Q: What does PBEsol give for the band of the rock of CH3 bonded to Si (mixed with the antisymmetric Si-C stretch of CH3 bonded to Si; the 3rd highest in wavenumber of 3 such; 2 modes per cell) at the reacting site before the step O-SiMe3* + ZrCl4 → O-ZrCl3* + SiMe3Cl (earlier: SiMe3(NMe2) binds at O-H and loses NMe2 as HNMe2) on α-cristobalite SiO2(101) with 4.9 single silanols per nm² (1.6 nm² cell) (remark: not checked against measurements; less sure, as it couples to atoms that were held; rough, from few k-points)?
A: The infrared intensity (per cell, summed over both in-plane directions) is 33 km/mol.

Task: estimate the r2SCAN+rVV10 result for initially clean amorphous Al2O3 after adsorption of 9.9 HBr/nm² (cell area 1.11 nm²) (remark: a rebuilt layer, which a real surface needn't reach; from a provisional projection; one patch of a glass that a learned potential made).
Answer: mean H-O ICOHP (added H bonded to 1 O) -8.96 eV and mean H-O bond order ICOBI (added H bonded to 1 O) 0.73

Task: estimate the r2SCAN-D4//ωB97X-D3(BJ) result for the reactant complex of the gas-phase addition Mo((CH3)3CN)2Cl2 + BH3 → MoH(BH2NC(CH3)3)((CH3)3CN)Cl2 (2S+1 = 1) (remark: not checked against measurements).
Answer: enthalpy at 298 K relative to the separated reactants -77.9 kJ/mol

Q: What does DD-PBE0 on HSE06 geometries give for the (La_Hf + Li_i) complex in m-HfO2 (charge +1, spin 1/2, about C1 symmetry, nucleus: Hf with 7 O at 1.99 to 2.26 Å, 2.23 Å from the atom with the most spin) (remark: the isotropic part lacks core polarization)?
A: The isotropic ¹⁷⁷Hf hyperfine coupling a is -19.3 MHz and the axial ¹⁷⁷Hf hyperfine coupling b (A∥ = a + 2b) is -0.81 MHz.

Task: estimate the HSE06 ΔSCF on r2SCAN+rVV10 geometries result for a Si atom (in Cl2Si; bonded to 2 Cl, and to 2 Si of the surface) of the adsorbed product of the step SiCl3* → SiCl2* + Cl* (earlier: Si2Cl6 dissociates at its bond to SiCl3; SiCl3 = trichlorosilyl) on pristine p(2×2)-reconstructed Si(100) with buckled dimers (coverage = 0.85/nm2) (remark: its lab check passed, but had no case like this; the product may have lower forms).
Answer: core-level Si 2p3/2 binding energy (from the vacuum level of the adsorbate-free surface, calibrated to one measured line) 106.31 eV and core-level Si 2p3/2 binding-energy shift (relative to the substrate's own line) 2.02 eV

Task: estimate the r2SCAN+rVV10//rev-vdW-DF2 result for the reaction OH* → H* + O* on Ru/Si-terminated CsCl-type RuSi(110) precovered with 12.3 Si per nm² (A = 0.97 nm²) (remark: the same calculation in rev-vdW-DF2 missed its lab check on clean surfaces' barriers).
Answer: activation barrier from the adsorbed reactant 0.80 eV, reverse activation barrier from the separately adsorbed products 2.22 eV and energy of the transition state less that on the clean surface, both relative to the gas -1.03 eV

Q: What does r2SCAN on HSE06 geometries give for the (Hf_La + N_O) complex in A-La2O3 (charge +1, spin 1/2, on the O site with 6 La at a mean 2.73 Å, about C1 symmetry, nucleus: N with 1 Hf at 2.32 Å, 1 O at 2.63 Å and 5 La at 2.65 to 3.28 Å, part of the defect and with the most spin) (remark: this charge is never the stable one; in a test radical the isotropic part was over 25% off the all-electron value)?
A: The isotropic ¹⁴N hyperfine coupling a is 40.9 MHz and the axial ¹⁴N hyperfine coupling b (A∥ = a + 2b) is 35.9 MHz.

Q: What does r2SCAN on HSE06 geometries give for the Ru_Ge defect in Ge (at the measured lattice, charge -1, spin 1/2, about C3v symmetry, nucleus: Ge with 4 Ge at 2.44 to 2.45 Å, 7.94 Å from the atom with the most spin, mean of 3 alike) (remark: sensitive to the k-mesh; rough, as it's sensitive to the k-mesh; the isotropic part lacks core polarization)?
A: The isotropic ⁷³Ge hyperfine coupling a is -14.2 MHz and the axial ⁷³Ge hyperfine coupling b (A∥ = a + 2b) is -0.39 MHz.

Q: What does r2SCAN+rVV10 give for the etch step (*N)2SiF2 + HF(g) + HF(g) → (*N)SiF3 + *NH + HF(g) (HF breaking the Si-N back bond, with a second HF as the proton's relay; once the site has reacted with 1 HF; the site also has a dative bond to *NH2) on β-Si3N4 (0001) slab with 6.0 surface NH2 and 6.0 surface NH per square nanometer (cell area 1.50 nm²) (remark: this method missed its lab check on barriers; a barrierless path may exist; a higher saddle may lie on the way; a lower path may exist; the saddle covers only a later part of the step; the saddle covers only part of the step)?
A: The reverse barrier (from the adsorbed products) is 0.76 eV.

Task: estimate the PBE0-D3(BJ)//ωB97X-D3(BJ) result for the gas-phase abstraction Ru(C2H5)Cp(CO)2 + O → Ru(C2H4)Cp(CO)2 + OH (remark: the same calculation in ωB97M-V missed its lab check on activation energies).
Answer: activation enthalpy at 298 K (from separated reactants, triplet path) -14.7 kJ/mol

Q: What does r2SCAN with half a core hole give for an O atom (neighbours In at 2.05 Å (which has 6 O), In at 2.08 Å (6 O), In at 2.10 Å (6 O)) in amorphous In-Ga-O with In:Ga = 2:1 (non-defective cell, melt-quench realization 2, spectrum broadened by 1 eV, photon energies calibrated using the experimental ZnO peak) (remark: such values missed their lab check; a learned potential made the glass)?
A: The onset of the O K-edge absorption (where the cross-section reaches 0.25 Mb) is 531.15 eV, the centroid of the O K-edge absorption (over 528 to 548 eV) is 538.69 eV, the peak energy of the O K-edge absorption (1st of 3 peaks) is 532.7 eV, the peak energy of the O K-edge absorption (2nd of 3 peaks) is 536.2 eV and the peak energy of the O K-edge absorption (3rd of 3 peaks) is 538.2 eV.

Task: estimate the result of a mean-field microkinetic model on r2SCAN+rVV10//rev-vdW-DF2 (worse than guessing on published processes) for Mo grown on Mo(110) by thermal ALD with MoCp2Cl2 as the precursor and H2O2 as the co-reactant (doses: 10 Pa for 2 s then 100 Pa for 10 s, with 5 s purges) (remark: this model missed its lab check; the precursor already loosens a ligand as it lands; the model has no sink for the precursor's carbon, so any that stays limits growth; saturation is unsure, as dense layers rebuild the surface; no growth of Mo, with solid C favoured; that may be false, as this functional puts deposition too far uphill).
Answer: net Mo growth per cycle (100 °C) 0.00 atoms/nm², net Mo growth per cycle (200 °C) 0.00 atoms/nm² and net Mo growth per cycle (300 °C) 0.00 atoms/nm²

Q: What does r2SCAN give for the Ti-N pair (Ti on Al's site and interstitial N) in CuAl2 in I4/mcm (θ phase structure, 96-site supercell) (remark: not checked against measurements; only an order of magnitude, with no vibrational entropy)?
A: The log10 of the equilibrium pairing constant (the pairs' concentration over the product of the lone atoms', all per host atom, in dilute solution at 100 °C) is 2.1 and the log10 of the equilibrium pairing constant (the pairs' concentration over the product of the lone atoms', all per host atom, in dilute solution at 400 °C) is 1.7.

Task: estimate the r2SCAN result for diffusion of interstitial Ag in c-BN (path: the lowest for long-range travel, charge +1) (remark: not checked against measurements).
Answer: migration barrier 1.72 eV, migration volume (positive if pressure raises the barrier) 2.3 Å³, slope of the migration barrier with tensile biaxial strain in the (001) plane (minimum over orientations) -116 meV/%, slope of the migration barrier with tensile biaxial strain in the (001) plane (maximum over orientations) -60 meV/%, slope of the migration barrier with tensile strain under uniaxial stress along [110] (minimum over orientations) -325 meV/% and slope of the migration barrier with tensile strain under uniaxial stress along [110] (maximum over orientations) 265 meV/%

Task: estimate the PBEsol result for a lone Mn adatom on biaxially stretched single-layer MoS2 (3% tensile strain) (remark: the same calculation in r2SCAN+rVV10 missed its lab check on metal adatoms; functionals disagree on its spin).
Answer: adsorption energy from the free atom (negative if bound) -1.962 eV

Task: estimate the r2SCAN on HSE06 geometries result for the (Ge_Al + Li_Al) complex in AlN (charge +1, spin 1, about C1 symmetry, nucleus: Al with 4 N at 1.87 to 1.89 Å, 1.89 Å from the atom with the most spin, mean of 2 alike) (remark: the ground state is unsure; the isotropic part lacks core polarization).
Answer: isotropic ²⁷Al hyperfine coupling a -12.8 MHz and axial ²⁷Al hyperfine coupling b (A∥ = a + 2b) 0.48 MHz

Task: estimate the rev-vdW-DF2 result for O atom transfer from adsorbed cyclo[C(CH2CH3)CH(O)CHCHCH] to the Rh(100) surface to leave adsorbed EtCp (remark: this method missed its lab check).
Answer: activation barrier from the adsorbed reactant 0.68 eV

Task: estimate the HSE06 + transition-state theory with a kT/h prefactor result for a gallium dangling bond back-bonded to three nitrogen atoms near the interface of SiO2 on polar GaN faces (0.7 Å into the GaN from interface 1, the Ga face, (0001), of GaN against SiO2, total charge 0, reaction: among the atoms of Ga-H + HF, a step that breaks Ga-H and F-H and forms Ga-F, Ga-H and H-H) (remark: one path at one site in one model; a more direct path may be much lower; an end point may not be fully relaxed; the path dips below its start; r2SCAN's zero-point terms may not suit the hybrids; not checked against measurements).
Answer: log10 of the zero-point-corrected forward rate per second (at 125 °C) 10.6 and log10 of the zero-point-corrected forward rate per second (at 400 °C) 11.7

Task: estimate the r2SCAN result for an O atom (bonded to 1 Ga and 2 Zn; 3.15 Å from the defect) at an O vacancy with one H 4.2 Å away (charge -1; as H on metal; the missing O was bonded to 1 In and 3 Zn; the metals nearest to the vacant site are Ga at 1.5 Å, In at 1.8 Å, Zn at 2.5 Å, Zn at 2.6 Å and Zn at 3.3 Å) in amorphous mixed oxide of indium, gallium and zinc in the atomic proportions 1:1:4 (remark: not checked against measurements; a learned potential made the glass; metals trap two of the electrons, and in HSE06 such forms are almost never as stable as charge +1; without the cell's charged background, about 0.2 eV higher per unit of positive charge; with the core hole its sign may differ).
Answer: initial-state O 1s binding-energy shift (relative to its element's mean in the defect-free film) -0.27 eV and initial-state O 1s binding-energy shift (relative to the same atom without the defect) 0.20 eV

Q: What does DD-RSH-CAM give for the Au_i defect in zinc blende BP (remark: a lower state may be missing; a charge may not be stable; this method missed its lab check on levels)?
A: The emission width at 300 K (hole capture at charge 0) is 0.33 eV.

Q: What does PBEsol give for palladium cluster (n = 6) on a bare RuO2(110) substrate (lowest-energy 3D or upright configuration) (remark: the slab's magnetism may be an artefact)?
A: The shortest Pd-Pd distance within the cluster is 2.56 Å, the shortest distance to a surface O atom is 2.02 Å, the net Bader charge on the cluster is 1.09 e, the net Hirshfeld spin moment on the cluster is 0.0 μB and the adhesion energy against the free cluster frozen in this shape (positive if bound) is 8.70 eV.

Task: estimate the PBEsol on HSE06 geometries result for the (Al_Ga + Li_Ga) complex in β-Ga2O3 (charge -1, spin 1/2, on the Ga site with 4 O at a mean 1.84 Å and the Ga site with 6 O at a mean 2.00 Å, about C1 symmetry, nucleus: Ga with 6 O at 1.92 to 2.09 Å, 2.01 Å from the atom with the most spin) (remark: the isotropic part lacks core polarization).
Answer: isotropic ⁶⁹Ga hyperfine coupling a -67.5 MHz and axial ⁶⁹Ga hyperfine coupling b (A∥ = a + 2b) -0.74 MHz

Task: estimate the r2SCAN+rVV10 result for the reaction SiCl3* → SiCl2* + Cl* (further dissociation; following Si2Cl6 → SiCl3* + SiCl3*; the grafted Si is bonded to one O of the surface; SiCl3 = trichlorosilyl) on bare anatase TiO2 (101) slab (surface supercell of 1.16 nm²) (remark: other bonds change too).
Answer: Bader charge of the reacting Ti atom at the transition state 2.29 e, Bader charge of the reacting O atom at the transition state -1.17 e, Bader charge of the reacting Si atom at the transition state 3.05 e and Bader charge of the reacting Cl atom at the transition state -0.73 e

Task: estimate the HSE06//r2SCAN+rVV10 result for the reaction 1/2 Cl2(g) → Cl(surface) on diamond(100)(2×1) + 19.8 Cl/nm², adsorbed on the bare symmetric-dimer surface (cell area 1.01 nm²) (remark: r2SCAN+rVV10 missed its lab check on metals; a rebuilt layer, which a real surface needn't reach; r2SCAN+rVV10's magnetism here may be an artefact).
Answer: mean reaction energy (from zero up to this coverage) -0.45 eV and mean reaction energy (from 15.8 per nm² up to this coverage) 0.75 eV

Task: estimate the r2SCAN-D4//ωB97X-D3(BJ) result for the gas-phase abstraction Sc(Me-amd)Cp2 + H → Sc(CH3NC(CH2)NCH3)Cp2 + H2 (Me-amd: N,N'-dimethylacetamidinate) (remark: the same calculation in ωB97M-V missed its lab check on transition metals' reaction enthalpies).
Answer: reaction enthalpy at 298 K -50.3 kJ/mol

Task: estimate the LAK + Landauer transport result for the fcc Cu Σ9 (114)[1-10] symmetrical tilt grain boundary containing Ta (substitutional at Cu site, 3.69 solute atoms/nm²) (remark: the same calculation in r2SCAN missed its lab check on pure metals' clean boundaries; a lower structure may exist; may not be converged).
Answer: specific resistance added to the clean boundary's 0.383 fΩ m², specific resistance 0.506 fΩ m², mean electron reflection probability 36.4 % and Landauer conductance per area 0.7190 ×10¹⁵ S/m²

Task: estimate the optB88-vdW on rev-vdW-DF2 geometries result for an ordered monolayer of the amine C18H39N (R-NH2 → RNH2*, R = octadecyl) on unfunctionalized MgO(100) (3.79 × 10¹⁴ molecules/cm², 1 per cell) (remark: not checked against measurements).
Answer: reaction energy per molecule (from the uncoated surface and the gas, negative if favourable) -2.77 eV

Task: estimate the r2SCAN+rVV10 result for a Cl atom (in ClH2Si; bonded to Si, and to Zr of the surface) of the adsorbed product of the step O-H* + SiH2Cl2 → O-SiH2Cl* + HCl on hydroxylated monoclinic ZrO2(-111), with 4.5 bridging OH per nm² (coverage 0.75 per nm²) (remark: the product may have lower forms).
Answer: bond length Cl-Si 2.31 Å, bond length Cl-Zr (to the surface) 2.69 Å and height above the adsorbate-free surface's top heavy atom 1.1 Å

Task: estimate the PBE0-D3(BJ)/SMD//B3LYP-D4 with no outer waters result for the aqueous conversion of [Ru(SO4)(OH)(H2O)4]⁻ (octahedral, singlet, ligand bound by 1 sulfuryl O) to [Ru(SO4)(OH)(H2O)3]⁻ (octahedral, singlet, ligand bound by 2 sulfuryl O) (balanced by liquid water; ligand, in any protonation state: sulfate) (remark: not checked against measurements).
Answer: standard Gibbs energy change at 25 °C 21.4 kJ/mol

Task: estimate the r2SCAN molecular dynamics result for a recoiling O atom in InGaZnO4 (layered, Ga/Zn-ordered structure, axes b < a < c, bonded to 2 Ga and 2 Zn, 182-atom cell at 0 K, kicked about 3° off [010], 33° from pointing at a bonded neighbour, on a line that passes 0.2 Å from the O atom 3.3 Å ahead, one trajectory after a recoil of 17.2 eV) (remark: may be off, as a trajectory didn't conserve energy well; may depend on the k-points and the cell's size).
Answer: potential energy over the perfect crystal's (at 3.12 fs) 1.68 eV, potential energy over the perfect crystal's (at 3.91 fs) 2.75 eV, potential energy over the perfect crystal's (at 5.5 fs) 5.49 eV, potential energy over the perfect crystal's (at 9.03 fs) 6.85 eV, potential energy over the perfect crystal's (at 13.18 fs) 4.73 eV and potential energy over the perfect crystal's (at 18.38 fs) 7.02 eV

Q: What does binary-encounter-Bethe (BEB) theory on G0W0 levels//ωB97X-D3(BJ) give for gaseous GaCl3(thf) (name: trichloro(tetrahydrofuran)gallium) (remark: not checked against measurements)?
A: The total electron-impact ionization cross section at 12 eV is 0.376 Å², the total electron-impact ionization cross section at 15 eV is 3.14 Å², the total electron-impact ionization cross section at 20 eV is 8.61 Å², the total electron-impact ionization cross section at 30 eV is 16.5 Å², the total electron-impact ionization cross section at 50 eV is 23.0 Å² and the total electron-impact ionization cross section at 70 eV is 24.4 Å².

Task: estimate the harmonic transition-state theory on RPBE//rev-vdW-DF2 result for the conversion of surface-bound Zn(C2H5)2 and WOF4 into surface-bound Zn(C2H5)2F and WOF3 on W(110) (remark: an adsorbate has partly split; only an estimate, as no saddle converged; further bonds break past the saddle).
Answer: log10 of the backward rate constant in s⁻¹ (300 °C, per site at unit coverages) -14.3